WSe2 (space group P63/mmc), neutral Li interstitial, under -4.5% of biaxial strain in the (0001) plane, 24-atom cell, Se-rich; rev-vdW-DF2; formation energy 0.1 eV
ZrTaC2 (space group R-3m), H_i⁰, relative to the pure elements, supercell of 28 atoms; r2SCAN; formation energy 1.4 eV
ordered CoGe0.25Si0.75 (space group R3), Co_Ge⁰, relative to the pure elements, supercell of 32 atoms; PBE; formation energy 1.0 eV
In5P2As3 (space group Cm), neutral As-on-P antisite (site 1 of 2), 30-atom cell, from the pure elements; SevenNet-0 (machine-learned potential); formation energy 0.0 eV
InGaO3 (space group R-3), O_i⁰, relative to the pure elements, supercell of 40 atoms; PBEsol; formation energy 2.1 eV
ordered In0.5Ga0.5Se (space group R3m), V_Ga⁰, relative to the pure elements, supercell of 28 atoms; PBE+D3(BJ); formation energy 2.1 eV
Li4PbSe2I2 (space group P4/mmm), Pb_Se⁰, relative to the pure elements, supercell of 36 atoms; PBEsol; formation energy 4.0 eV
Cd2MgS3 (space group P3m1), V_Mg⁰, relative to the pure elements, supercell of 24 atoms; r2SCAN (remark: doubtful: it includes the strain energy of another functional's geometry); formation energy 6.2 eV
2H-WS2 (space group P63/mmc), neutral W vacancy, 24-atom cell, W-rich; PBE+D3(BJ); formation energy 6.5 eV
ordered InP0.25As0.5Sb0.25 (space group P3m1), As_Sb⁰, relative to the pure elements, supercell of 32 atoms; PBE (remark: doubtful: it includes the strain energy of another functional's geometry); formation energy -0.5 eV
In3AlGa2N6 (space group P31m), V_N⁰ (next to 1 Ga and 3 In), relative to the pure elements, supercell of 36 atoms; revTPSS (remark: doubtful: it includes the strain energy of another functional's geometry); formation energy 0.9 eV
ordered W0.5Mo0.5S0.5Se1.5 (space group P3m1), V_Se⁰ (site 3 of 3), relative to the pure elements, supercell of 24 atoms; PET-MAD-S 1.6 (machine-learned potential) (remark: doubtful: it includes the strain energy of another functional's geometry); formation energy 3.0 eV